Computed values

GaAl3P3As, (11-20) thin film, ~10 Å thick, indexed on the ordered crystal's axes, outermost As replaced by N by optPBE-vdW -> ionization potential 5.75 eV
ZnTe in P6422, Ta atom occupying a Zn lattice site (TaZn), 1 out of 12 by HSE06 hybrid DFT -> substitutional energy 2.31 eV
Bi2GeO5 in Cm, As atom occupying an O lattice site (AsO) (site 3 of 4), 1 out of 20 by HISS (remark: doubtful) -> calculated widest band gap in the vicinity of the Fermi level 1.314 eV; vs expt.: Bi2GeO5 (orthorhombic, Cmc21): optical gap 3.35 eV (powder, nanostructure, from absorption edge near 370 nm, nanosheet microflowers, UV-vis diffuse reflectance)
MoRu2Ni in P4/mmm, Zn atom occupying a Ni lattice site (ZnNi), 1 out of 8 by GAM -> average DOS within approximately ±0.4 eV of the Fermi level 0.942 states/eV per atom
HfFeB4 in Cmmm by HSE06 hybrid DFT -> average DOS within approximately ±0.4 eV of the Fermi level 0.220 states/eV per atom
Mg4HfSnO8 in F-43m, neutral O vacancy (VO) (next to 1 Hf and 3 Mg), 28 atoms/cell by HSE06 hybrid DFT -> mean radial shift ⟨Δr⟩ of the defect's first neighbours (negative if inward) 0.049 angstrom, greatest distance moved by any host atom 0.081 angstrom
Ta2Si in I4/mcm, In atom occupying a Si lattice site (InSi), 1 out of 8 by r2SCAN meta-GGA -> substitutional energy 3.38 eV
Ti15Te10Br2 in Cm, close dopant pair by PBEsol+DMFT -> largest long-lived d-shell local moment in the paramagnetic state 0.388 μ_B, largest equal-time local magnetic moment of any d shell 1.750 μ_B
Ni6Ge2Si in P-62m by DFT (PBEsol) -> average DOS within approximately ±0.2 eV of the Fermi level 0.319 states/eV per atom
Nb6NiAu in Pm-3, Co atom occupying a Ni lattice site (CoNi), 1 out of 4 by r2SCAN meta-GGA -> substitutional energy 0.25 eV
CdZn3S3Te in R3m, neutral Zn self-interstitial (Zn_i), 32 atoms/cell by HSE06 hybrid DFT -> calculated widest band gap in the vicinity of the Fermi level 2.403 eV, calculated HOMO-LUMO energy gap ΔEHL 2.403 eV
NbMoN(110) surface in P4/nmm, film thickness 8.7 Å by optB88-vdW (remark: doubtful: it includes the strain energy of another functional's geometry) -> γ_surf 2.47 J/m²